Simulation summary

tetragonal SrPt2CuGa [I-4m2]; DFT-r2SCAN (remark: metallic, and in good metals electrons carry most of the heat); Pugh ratio (K/G): 4.01; longitudinal sound velocity: 3.69 km/s; shear wave velocity: 1.60 km/s; average speed of sound: 1.80 km/s; characteristic Debye temperature Θ: 200 K; amorphous limit of the lattice thermal conductivity: 0.53 W/m·K
orthorhombic La3Au2Zn3 [Cmcm]; DFT-r2SCAN; average Bader volume per La atom: 24.3 Å³; average Bader volume per Au atom: 28.7 Å³; average Bader volume per Zn atom: 21.7 Å³
tetragonal SrCu2Sb2 [P4/nmm]; DFT-r2SCAN; free-carrier plasma frequency: 4.71 eV; rms electron group velocity at EF: 8.03 ×10⁵ m/s; bulk resistivity × electron mean free path: 19.4 ×10⁻¹⁶ Ω m²; smallest intraband plasma frequency: 2.41 eV; maximum plasma energy ħω_p: 5.51 eV; ρ0λ along the best axis: 14.7 ×10⁻¹⁶ Ω m²
MgAgAs-type YAuPb; DFT-r2SCAN; elastic modulus c11: 124 GPa; elastic modulus c12: 58.1 GPa; elastic modulus c44: 43.7 GPa
orthorhombic ZrW5Mo6 [Immm]; DFT-r2SCAN; EFG Vzz (Zr): -1.46 ×10²¹ V/m²; Zr quadrupolar asymmetry parameter ηQ: 0.82; absolute value of the nuclear quadrupole coupling constant of zirconium: 6.23 MHz; highest zero-field quadrupole resonance frequency of the Zr nuclei: 1.70 MHz
MgP2 [Cmce]; DFT-r2SCAN; average Bader volume per Mg atom: 6.3 Å³; average Bader volume per P atom: 25.0 Å³
monoclinic Rb3Sr2NpO6 [C2/m]; r2SCAN+U; absolute local spin moment on Np including SOC: 1.73 μ_B; net spin magnetic moment including spin–orbit interaction: 1.87 μB per formula unit
orthorhombic Cs3PdPb4 [Pmmn]; DFT-r2SCAN; Pd 4d contribution to N(EF) in states per eV per Pd atom: 0.32; Pb 6s contribution to N(EF) in states per eV per Pb atom: 0.020; Pb 6p contribution to N(EF) in states per eV per Pb atom: 0.43
tetragonal Ca8Sb5As [I-4]; r2SCAN+rVV10; mean Bader charge on calcium atoms: 1.38 e; mean Bader charge on antimony atoms: -1.82 e; mean Bader charge on arsenic atoms: -1.98 e
tetragonal Mn2Rh5ZnB2 [P4/mbm]; DFT-r2SCAN; electron occupation of the 3d subshell per manganese atom: 5.4; Mn 3d-band center vs. EF (occupied states): -3.06 eV; electron occupation of the 4d subshell per rhodium atom: 8.4; Rh 4d-band center vs. EF (occupied states): -2.88 eV; electron occupation of the 3d subshell per zinc atom: 9.9; Zn 3d-band center vs. EF (occupied states): -7.11 eV
trigonal Rb3CdZn2F9 [P-3m1]; r2SCAN + spin-orbit coupling; r2SCAN-calculated gap including spin-orbit effects: 4.30 eV
monoclinic RuGe2 [C2/m]; DFT-r2SCAN; interband contribution to ε2 at 0.5 eV: 14; interband contribution to ε2 at 0.75 eV: 9.4; interband contribution to ε2 at 1 eV: 8.5; interband contribution to ε2 at 1.25 eV: 8.4; interband contribution to ε2 at 1.5 eV: 9.8; interband contribution to ε2 at 2 eV: 19
tetragonal Cu12ZnGe3 [P4/mmm]; DFT-r2SCAN; width of the hyperbolic frequency range: 0.00 eV; average interband contribution to Im(ε) in the 800–2500 nm range: 42
TlPbCoCl5 [C2/c]; r2SCAN+U+rVV10; electron effective mass along [010]: 18 m₀; electron effective mass in a direction tilted 4 degrees from the a axis: 19 m₀
YMgAu4Al2 [R-3m]; DFT-r2SCAN; Fermi-level density of states g(EF) in the presence of SOC: 0.35 per eV per atom
monoclinic Mg4Ni2In3 [C2/m]; DFT-r2SCAN; reflectivity (450 nm): 64 %; reflectivity (550 nm): 57 %; reflectivity (633 nm): 59 %; reflectivity (650 nm): 60 %
monoclinic ZrTi2Fe4As4 [Pm]; DFT-r2SCAN; formation energy per atom: -0.59 eV/atom
cubic K2InNpO6 [Fm-3m]; r2SCAN shifted to the HSE06 gap; refractive index in the long-wavelength limit: 2.08; ε∞: 4.32; real refractive index (589 nm): 2.16; Abbe value: 16; direct absorption onset at α = 1 μm⁻¹: 3.79 eV; calculated E_onset − Eg: 0.92 eV
orthorhombic LaIn2S4 [Cmcm]; DFT-r2SCAN; σ_abs/V for a small spherical nanoparticle in water at λ = 400–700 nm: 4.9 μm²/μm³; σ_abs/V for a small spherical nanoparticle in water at λ = 700–1350 nm: 13 μm²/μm³
monoclinic Li2RuO3 [C2/m]; DFT-r2SCAN; elastic modulus c11: 254 GPa; elastic modulus c12: 72.1 GPa; elastic modulus c13: 65.3 GPa; elastic modulus c22: 332 GPa; elastic modulus c23: 54.6 GPa; elastic modulus c33: 227 GPa
tetragonal MgIr4ZnGa2 [P4/mmm]; DFT-r2SCAN; CIE L*: 72; a* (CIELAB colour): 0.00; CIE b*: -2; C*ab: 2
rhombohedral PdPt2Ag [R-3m]; DFT-r2SCAN; free-carrier plasma frequency: 6.39 eV; rms electron group velocity at EF: 5.26 ×10⁵ m/s; bulk resistivity × electron mean free path: 7.41 ×10⁻¹⁶ Ω m²; smallest intraband plasma frequency: 3.94 eV; maximum plasma energy ħω_p: 7.32 eV; ρ0λ along the best axis: 5.81 ×10⁻¹⁶ Ω m²
tetragonal Sr2RhPt3In4 [P-4m2]; DFT-r2SCAN; free-carrier plasma frequency: 3.91 eV; rms electron group velocity at EF: 5.72 ×10⁵ m/s; bulk resistivity × electron mean free path: 19.6 ×10⁻¹⁶ Ω m²; smallest intraband plasma frequency: 3.52 eV; maximum plasma energy ħω_p: 4.09 eV; ρ0λ along the best axis: 17.1 ×10⁻¹⁶ Ω m²
Ti3Au2Ga3 [Immm]; DFT-r2SCAN; average Bader volume per Ti atom: 11.7 Å³; average Bader volume per Au atom: 20.6 Å³; average Bader volume per Ga atom: 17.7 Å³